Mo(CO)6 adsorbed on a full inhibitor layer of aniline (bound by aniline → C6H6N* + ½ H2; 2.0 per nm²), less one molecule per cell, on W (110), bare (1.48 nm² cell) was studied in r²SCAN+rVV10 (remark: not checked against measurements; the adsorbed molecule has taken so much charge that it has all but reacted), where its molecular adsorption energy (negative if bound) equals -5.40 eV. Within r²SCAN+rVV10, MoCl5 adsorbed on a full inhibitor layer of aniline (bound by aniline → C6H6N* + H*; 1.4 per nm²), less one molecule per cell, on SiO₂ (amorphous, dried, strained exposed Si, 1.4 free OH/nm²) (1.45 nm² cell) (remark: not checked against measurements; one patch of a glass that a learned potential made; the slab has a lower form) is found to have a molecular adsorption energy (negative if bound) of -1.02 eV. Within r²SCAN+rVV10, methanesulfonic acid adsorbed on NH₂/NH-terminated amorphous Si₃N₄ (4.3 NH₂/nm², 4.3 NH/nm²) (1.16 nm² cell) (remark: not checked against measurements; one patch of a glass that a learned potential made; the slab has a lower form) is found to have a molecular adsorption energy (negative if bound) of -1.10 eV. Trimethylindium adsorbed on a full inhibitor layer of (dimethylamino)trimethylsilane (bound by SiMe3(NMe2) → SiC5H14N* + ½ H2; 2.0 per nm²), less one molecule per cell, on bare Mo(110) (1.54 nm² cell) was studied in optB88-vdW//r²SCAN+rVV10 (remark: not checked against measurements), where its molecular adsorption energy (negative if bound) equals -0.71 eV. Within optB88-vdW//r²SCAN+rVV10, tricarbonyl(2,3-dimethylbutadiene)ruthenium adsorbed on a full inhibitor layer of ethanol (bound by EtOH → C2H5O* + ½ H2; 6.7 per nm²), less one molecule per cell, on pristine (100) surface of TiN (1.78 nm² cell) (remark: not checked against measurements; its electronic state is in doubt) is found to have a molecular adsorption energy (negative if bound) of -0.78 eV. Within rev-vdW-DF2//r²SCAN+rVV10, tricarbonyl(trimethylenemethane)ruthenium adsorbed on a full inhibitor layer of (dimethylamino)trimethylsilane (bound by SiMe3(NMe2) + H* → SiC3H9* + C2H7N; 3.9 per nm²), less one molecule per cell, on amorphous Ta₂O₅ with 4.7 OH/nm² (1.27 nm² cell) (remark: not checked against measurements; one patch of a glass that a learned potential made; the slab has a lower form) is found to have a molecular adsorption energy (negative if bound) of -0.47 eV. Within optB88-vdW//r²SCAN+rVV10, MoO2Cl2 adsorbed on a full inhibitor layer of ethanethiol (bound by EtSH + OH* → C2H5S* + H2O; 4.5 per nm²) on amorphous Al₂O₃ with 7.2 OH/nm² (1.11 nm² cell) (remark: not checked against measurements; one patch of a glass that a learned potential made; the slab has a lower form) is found to have a molecular adsorption energy (negative if bound) of -1.01 eV. Within optB88-vdW//r²SCAN+rVV10, methoxo(methyl)bis(methylcyclopentadienyl)hafnium adsorbed on a full inhibitor layer of 3-hexyne (bound by hexyne → C6H9* + ½ H2; 2.7 per nm²), less one molecule per cell, on bare Cu(111) (1.48 nm² cell) (remark: not checked against measurements) is found to have a molecular adsorption energy (negative if bound) of -1.17 eV. (cyclopentadienyl)tris(dimethylamido)hafnium adsorbed on a full inhibitor layer of butanal (bound by butanal → C4H7O* + ½ H2; 3.8 per nm²), less one molecule per cell, on bare Ru(0001) (1.57 nm² cell) was studied in rev-vdW-DF2//r²SCAN+rVV10 (remark: not checked against measurements; the inhibitors move aside, over an unknown barrier), where its molecular adsorption energy (negative if bound) equals -0.74 eV. Within optB88-vdW//r²SCAN+rVV10, bis(ethylcyclopentadienyl)ruthenium adsorbed on a full inhibitor layer of (dimethylamino)trimethylsilane (bound by SiMe3(NMe2) + H* → SiC3H9* + C2H7N; 2.7 per nm²) on amorphous WO₃ slab with a surface OH density of 4.1 per nm², modeling the native oxide on tungsten (1.46 nm² cell) (remark: not checked against measurements; one patch of a glass that a learned potential made) is found to have a molecular adsorption energy (negative if bound) of -0.88 eV. Within rev-vdW-DF2//r²SCAN+rVV10, (cyclopentadienyl)tris(dimethylamido)zirconium adsorbed on amorphous HfO₂ with 6.7 OH/nm² (1.19 nm² cell) (remark: not checked against measurements; includes a rearrangement of the surface; one patch of a glass that a learned potential made) is found to have a molecular adsorption energy (negative if bound) of -1.45 eV. Within r²SCAN+rVV10, methylsilane adsorbed on amorphous Si₂N₂O surface model with NH₂, OH and NH groups at respective areal densities of 1.7, 3.4 and 3.4 nm⁻² (1.18 nm² cell) (remark: not checked against measurements; one patch of a glass that a learned potential made; the slab has a lower form) is found to have a molecular adsorption energy (negative if bound) of -0.40 eV.